Calculated properties

Calculations on Ba6As2NS (P21/c, No. 14) with r²SCAN+rVV10 yield a mean Bader charge (Ba) of 1.20 e, a mean Bader charge (As) of -1.92 e, a mean Bader charge (N) of -1.87 e and a mean Bader charge (S) of -1.50 e.
With r²SCAN+rVV10 shifted to the HSE06 gap, we obtain for CsHBrF (Pm, No. 6) a refractive index at long wavelengths of 1.62, an electronic permittivity of 2.63, a refractive index at 589 nm of 1.64, a birefringence at long wavelengths of 0.074, a birefringence at 589 nm of 0.077 and a Abbe number of 44.
Calculations on ScPt2Sn (Cmcm, No. 63) with DFT (r2SCAN) yield an interband ε2 (0.5 eV) of 54, an interband ε2 (0.75 eV) of 34, an interband ε2 (1 eV) of 29, an interband ε2 (1.25 eV) of 34, an interband ε2 (1.5 eV) of 26 and an interband ε2 (2 eV) of 17.
With DFT (r2SCAN), we obtain for Pd2Au6Ga (P-1) a colour CIELAB (L*) of 79, a colour CIELAB (a*) of 3, a colour CIELAB (b*) of 7 and a colour CIELAB (C*) of 8.
With DFT (r2SCAN), we obtain for YbNiAl2 (Cmcm, No. 63) an interband ε2 (0.5 eV) of 77, an interband ε2 (0.75 eV) of 46, an interband ε2 (1 eV) of 26, an interband ε2 (1.25 eV) of 19, an interband ε2 (1.5 eV) of 22 and an interband ε2 (2 eV) of 17.
Calculations on KTlSiF6 (P312) with DFT (r2SCAN) yield a field gradient Vzz (Si) of 0.113 ×10²¹ V/m², a field gradient's asymmetry (Si) of 0.00, a field gradient Vzz (F) of 12.1 ×10²¹ V/m² and a field gradient's asymmetry (F) of 0.12.
Calculations on Y2MnRu3 (P63/mmc, No. 194) with DFT (r2SCAN) yield an absorption of a small sphere in water (400 to 700 nm) of 12 μm²/μm³ and an absorption of a small sphere in water (700 to 1350 nm) of 3.7 μm²/μm³.
Calculations on NaAgMoBr6 (P-31c, No. 163) with r²SCAN+U+rVV10 yield a magnetisation of 0.093 T.
Calculations on Ag2InAl2 (P4/mbm, No. 127) with DFT (r2SCAN) yield a unscreened plasma energy of free electrons of 6.60 eV, a lowest plasmon of 12.42 eV, a plasmonic quality −ε1/ε2 at 633 nm of 0.87, a sunlight absorbed by an opaque piece of 22 %, a daylight through a 10 nm film of 13 % and a width of hyperbolic range of 0.00 eV.
With DFT (r2SCAN), we obtain for Sc5Bi2Sb2 (Cmce, No. 64) a states at the Fermi level of 0.44 per eV per atom.
With DFT (r2SCAN), we obtain for K2Cd2PoO6 (C2/m, No. 12) a volume of 16 Å³/atom.
With r²SCAN+U+rVV10, we obtain for CoHfBr6 (P-31c) a net moment of 0.0 μB/atom.
With hybrid DFT (HSE06), we obtain for Li4Ag3CaF12 (Im-3, No. 204) a calculated band gap of 3.1 eV.
With r²SCAN+U, we obtain for NaCu2CoF6 (P1, No. 1) a site moments (Co) of 2.63 μB.
With r²SCAN+rVV10, we obtain for Zn2In2S5 (P63mc) an electrons per atom (filled shells, Zn 3d) of 10, a band centre from the valence band top (filled shells, Zn 3d) of -6.84 eV, an electrons per atom (filled shells, In 5s) of 0.9, a band centre from the valence band top (filled shells, In 5s) of -7.45 eV, an electrons per atom (filled shells, In 5p) of 1.5 and an electrons per atom (filled shells, S 3p) of 4.9.
With DFT (r2SCAN), we obtain for Y2Ir3Ge5 (Ibam) (remark: metallic, and in good metals electrons carry most of the heat) a bulk over shear modulus of 2.69, a longitudinal sound speed of 4.71 km/s, a transverse sound speed of 2.35 km/s, a mean sound speed of 2.63 km/s, a Debye temperature of 300 K and a minimum lattice thermal conductivity of 0.76 W/(m K).
With DFT (r2SCAN), we obtain for Sr2AgZn3Ge4 (P-4m2) a wavelength (dip in reflectance) of 580 nm and a reflectance (dip in reflectance) of 44 %.
Calculations on Bi(TeO3)I (P21/c, No. 14) with r²SCAN+rVV10 yield a shear modulus of 16.1 GPa, a Young's modulus of 40.7 GPa, a Poisson ratio of 0.27, a density of 6.81 g/cm³, a hydrostatic bulk modulus of 27.9 GPa and a universal anisotropy index of 2.2.
Calculations on RaSe2 (C2/c, No. 15) with r²SCAN+rVV10 yield an energy of formation of -1.5 eV/atom.
With r²SCAN+rVV10, we obtain for Tl4Bi3InS8 (R-3m, No. 166) a mean Bader basin volume (Tl) of 29.3 Å³, a mean Bader basin volume (Bi) of 21.9 Å³, a mean Bader basin volume (In) of 15.9 Å³ and a mean Bader basin volume (S) of 27.3 Å³.
With r²SCAN+rVV10, we obtain for BaSr2SnO (P4/mmm, No. 123) a nearest neighbours (Sr–O) of 2.60 Å, a nearest neighbours (Ba–O) of 2.66 Å and a nearest neighbours (Ba–Sn) of 3.67 Å.
With DFT (r2SCAN), we obtain for Sc2NiPt (P4/mmm, No. 123) a states at the Fermi level of 0.61 per eV per atom.
With hybrid DFT (HSE06), we obtain for AgSe6Br2 (P-1, No. 2) a calculated band gap of 0.5 eV.
Calculations on Pd7InSb2 (I4/mmm, No. 139) with DFT (r2SCAN) (remark: metallic, and in good metals electrons carry most of the heat) yield a bulk over shear modulus of 3.35, a longitudinal sound speed of 4.40 km/s, a transverse sound speed of 2.03 km/s, a mean sound speed of 2.29 km/s, a Debye temperature of 261 K and a minimum lattice thermal conductivity of 0.69 W/(m K).